Computed values

The reaction Hf-N + H2O → Hf-OH + H-N of one molecule with one Hf-N bond in Hf$_2$Si$_2$O$_5$N$_2$ in non-crystalline form (at one 2.17 Å bond picked as typical, with the attacked Hf bonded to 3 N and 5 O, and the leaving N to 1 Si and 3 Hf at angles of 90°, 109° and 125° to the bond, at the transition state) was studied in r2SCAN+rVV10 (remark: a learned potential made the glass; other bonds change too; the attacked bond doesn't fully break; a higher saddle may lie on the way), where its Bader charge on the attacked Hf atom equals 2.53 e, its partial charge (Bader) on the leaving N equals -1.93 e, its QTAIM charge of the molecule's O atom equals -1.33 e and its net atomic charge of the transferred H from Bader analysis equals 0.52 e.
The reaction Hf-O + H2 → Hf-H + H-O of one molecule with one Hf-O bond in HfO$_2$ in non-crystalline form (molecular precursor state at one 113° Hf–O–Hf bridge selected for a low transition state, bond to be broken 1.92 Å, 7 O on the attacked Hf, 2 Hf on the leaving O) was studied in r2SCAN+rVV10 (remark: a learned potential made the glass), where its Bader charge on the attacked Hf atom equals 2.59 e, its partial charge (Bader) on the leaving O equals -1.23 e, its net atomic charge of the molecule's attacking H from Bader analysis equals -0.02 e and its net atomic charge of the transferred H from Bader analysis equals 0.01 e.